Calculated properties

We ran scalar-relativistic MP2 on the isolated neutral C–Hg diatomic system (lowest electronic state found, classical scattering by the repulsive part of the potential, by centre-of-mass energy) (remark: not checked against measurements) and found that its diffusion cross section at 100 eV is 2.84 Å², its diffusion cross section at 300 eV is 1.70 Å², its diffusion cross section at 1000 eV is 0.857 Å² and its diffusion cross section at 3000 eV is 0.398 Å².

When the isolated neutral H–Y diatomic system (lowest electronic state found, classical scattering by the repulsive part of the potential, by centre-of-mass energy) is calculated with scalar-relativistic CCSD(T) (remark: not checked against measurements), the diffusion cross section at 100 eV is 1.11 Å², the diffusion cross section at 300 eV is 0.492 Å², the diffusion cross section at 1000 eV is 0.161 Å² and the diffusion cross section at 3000 eV is 0.0506 Å².

When an isolated pair of neutral Cu and I atoms (lowest electronic state found, classical scattering by the repulsive part of the potential, by centre-of-mass energy) is calculated with scalar-relativistic Hartree-Fock (remark: not checked against measurements), the diffusion cross section at 100 eV is 4.37 Å², the diffusion cross section at 300 eV is 2.83 Å², the diffusion cross section at 1000 eV is 1.59 Å² and the diffusion cross section at 3000 eV is 0.833 Å².

When the isolated neutral Ca–Rh diatomic system (lowest electronic state found, classical scattering by the repulsive part of the potential, by centre-of-mass energy) is calculated with scalar-relativistic PBE0 (remark: not checked against measurements), the diffusion cross section at 100 eV is 3.75 Å², the diffusion cross section at 300 eV is 2.39 Å², the diffusion cross section at 1000 eV is 1.33 Å² and the diffusion cross section at 3000 eV is 0.664 Å².

We ran scalar-relativistic r²SCAN on the isolated neutral Na–Ti diatomic system (lowest electronic state found, classical scattering by the repulsive part of the potential, by centre-of-mass energy) (remark: not checked against measurements) and found that its diffusion cross section at 100 eV is 2.89 Å², its diffusion cross section at 300 eV is 1.49 Å², its diffusion cross section at 1000 eV is 0.690 Å² and its diffusion cross section at 3000 eV is 0.299 Å².

We ran scalar-relativistic LDA on the isolated neutral Sc–Br diatomic system (lowest electronic state found, classical scattering by the repulsive part of the potential, by centre-of-mass energy) (remark: not checked against measurements) and found that its diffusion cross section at 100 eV is 4.05 Å², its diffusion cross section at 300 eV is 2.42 Å², its diffusion cross section at 1000 eV is 1.19 Å² and its diffusion cross section at 3000 eV is 0.585 Å².

We ran scalar-relativistic r²SCAN on the isolated neutral Ga–Au diatomic system (lowest electronic state found, classical scattering by the repulsive part of the potential, by centre-of-mass energy) (remark: not checked against measurements) and found that its diffusion cross section at 100 eV is 4.70 Å², its diffusion cross section at 300 eV is 3.06 Å², its diffusion cross section at 1000 eV is 1.72 Å² and its diffusion cross section at 3000 eV is 0.962 Å².

We ran scalar-relativistic PBE0 on the isolated neutral V–Pd diatomic system (lowest electronic state found, classical scattering by the repulsive part of the potential, by centre-of-mass energy) (remark: not checked against measurements) and found that its diffusion cross section at 100 eV is 3.79 Å², its diffusion cross section at 300 eV is 2.42 Å², its diffusion cross section at 1000 eV is 1.37 Å² and its diffusion cross section at 3000 eV is 0.712 Å².

We ran scalar-relativistic LDA on an isolated pair of neutral Ru and Cs atoms (lowest electronic state found, classical scattering by the repulsive part of the potential, by centre-of-mass energy) (remark: not checked against measurements) and found that its diffusion cross section at 100 eV is 5.30 Å², its diffusion cross section at 300 eV is 3.50 Å², its diffusion cross section at 1000 eV is 1.97 Å² and its diffusion cross section at 3000 eV is 1.07 Å².

We ran scalar-relativistic LDA on the isolated neutral Li–S diatomic system (lowest electronic state found, classical scattering by the repulsive part of the potential, by centre-of-mass energy) (remark: not checked against measurements) and found that its diffusion cross section at 100 eV is 1.37 Å², its diffusion cross section at 300 eV is 0.667 Å², its diffusion cross section at 1000 eV is 0.246 Å² and its diffusion cross section at 3000 eV is 0.0760 Å².

We ran scalar-relativistic r²SCAN on the isolated neutral S–Fe diatomic system (lowest electronic state found, classical scattering by the repulsive part of the potential, by centre-of-mass energy) (remark: not checked against measurements) and found that its diffusion cross section at 100 eV is 2.90 Å², its diffusion cross section at 300 eV is 1.77 Å², its diffusion cross section at 1000 eV is 0.901 Å² and its diffusion cross section at 3000 eV is 0.419 Å².

We ran scalar-relativistic Hartree-Fock on the isolated neutral Be–Lu diatomic system (lowest electronic state found, classical scattering by the repulsive part of the potential, by centre-of-mass energy) (remark: not checked against measurements) and found that its diffusion cross section at 100 eV is 2.44 Å², its diffusion cross section at 300 eV is 1.32 Å², its diffusion cross section at 1000 eV is 0.605 Å² and its diffusion cross section at 3000 eV is 0.266 Å².

When the isolated neutral Ne–Ir diatomic system (lowest electronic state found, classical scattering by the repulsive part of the potential, by centre-of-mass energy) is calculated with scalar-relativistic CCSD(T) (remark: not checked against measurements; less sure, as one determinant describes the pair poorly), the diffusion cross section at 100 eV is 3.38 Å², the diffusion cross section at 300 eV is 2.04 Å², the diffusion cross section at 1000 eV is 1.07 Å² and the diffusion cross section at 3000 eV is 0.532 Å².

We ran scalar-relativistic Hartree-Fock on the isolated neutral Te–Hg diatomic system (lowest electronic state found, classical scattering by the repulsive part of the potential, by centre-of-mass energy) (remark: not checked against measurements) and found that its diffusion cross section at 100 eV is 5.92 Å², its diffusion cross section at 300 eV is 3.94 Å², its diffusion cross section at 1000 eV is 2.30 Å² and its diffusion cross section at 3000 eV is 1.29 Å².

When the isolated neutral O–Sb diatomic system (lowest electronic state found, classical scattering by the repulsive part of the potential, by centre-of-mass energy) is calculated with scalar-relativistic MP2 (remark: not checked against measurements), the diffusion cross section at 100 eV is 3.13 Å², the diffusion cross section at 300 eV is 1.85 Å², the diffusion cross section at 1000 eV is 0.904 Å² and the diffusion cross section at 3000 eV is 0.411 Å².

When the isolated neutral He–Br diatomic system (lowest electronic state found, classical scattering by the repulsive part of the potential, by centre-of-mass energy) is calculated with scalar-relativistic LDA (remark: not checked against measurements), the diffusion cross section at 100 eV is 1.44 Å², the diffusion cross section at 300 eV is 0.708 Å², the diffusion cross section at 1000 eV is 0.262 Å² and the diffusion cross section at 3000 eV is 0.0938 Å².

We ran scalar-relativistic LDA on the isolated neutral Zr–Re diatomic system (lowest electronic state found, classical scattering by the repulsive part of the potential, by centre-of-mass energy) (remark: not checked against measurements) and found that its diffusion cross section at 100 eV is 4.64 Å², its diffusion cross section at 300 eV is 3.19 Å², its diffusion cross section at 1000 eV is 1.89 Å² and its diffusion cross section at 3000 eV is 1.05 Å².

When the isolated neutral In–Ta diatomic system (lowest electronic state found, classical scattering by the repulsive part of the potential, by centre-of-mass energy) is calculated with scalar-relativistic ωB97M-V (remark: not checked against measurements), the diffusion cross section at 100 eV is 5.48 Å², the diffusion cross section at 300 eV is 3.51 Å², the diffusion cross section at 1000 eV is 2.02 Å² and the diffusion cross section at 3000 eV is 1.14 Å².

We ran scalar-relativistic PBE0 on an isolated pair of neutral C and Rb atoms (lowest electronic state found, classical scattering by the repulsive part of the potential, by centre-of-mass energy) (remark: not checked against measurements) and found that its diffusion cross section at 100 eV is 2.58 Å², its diffusion cross section at 300 eV is 1.45 Å², its diffusion cross section at 1000 eV is 0.645 Å² and its diffusion cross section at 3000 eV is 0.274 Å².

When an isolated pair of neutral Cl and Tc atoms (lowest electronic state found, classical scattering by the repulsive part of the potential, by centre-of-mass energy) is calculated with scalar-relativistic LDA (remark: not checked against measurements), the diffusion cross section at 100 eV is 3.74 Å², the diffusion cross section at 300 eV is 2.35 Å², the diffusion cross section at 1000 eV is 1.22 Å² and the diffusion cross section at 3000 eV is 0.592 Å².

When the isolated neutral Tc–Pt diatomic system (lowest electronic state found, classical scattering by the repulsive part of the potential, by centre-of-mass energy) is calculated with scalar-relativistic Hartree-Fock (remark: not checked against measurements), the diffusion cross section at 100 eV is 5.03 Å², the diffusion cross section at 300 eV is 3.36 Å², the diffusion cross section at 1000 eV is 2.01 Å² and the diffusion cross section at 3000 eV is 1.13 Å².

When the isolated neutral Nb–Tl diatomic system (lowest electronic state found, classical scattering by the repulsive part of the potential, by centre-of-mass energy) is calculated with scalar-relativistic Hartree-Fock (remark: not checked against measurements), the diffusion cross section at 100 eV is 5.75 Å², the diffusion cross section at 300 eV is 3.61 Å², the diffusion cross section at 1000 eV is 2.07 Å² and the diffusion cross section at 3000 eV is 1.15 Å².

When the isolated neutral Cl–Se diatomic system (lowest electronic state found, classical scattering by the repulsive part of the potential, by centre-of-mass energy) is calculated with scalar-relativistic MP2 (remark: not checked against measurements), the diffusion cross section at 100 eV is 3.78 Å², the diffusion cross section at 300 eV is 2.22 Å² and the diffusion cross section at 1000 eV is 1.08 Å².

When an isolated pair of neutral K and Te atoms (lowest electronic state found, classical scattering by the repulsive part of the potential, by centre-of-mass energy) is calculated with scalar-relativistic Hartree-Fock (remark: not checked against measurements), the diffusion cross section at 100 eV is 5.04 Å², the diffusion cross section at 300 eV is 2.93 Å², the diffusion cross section at 1000 eV is 1.45 Å² and the diffusion cross section at 3000 eV is 0.709 Å².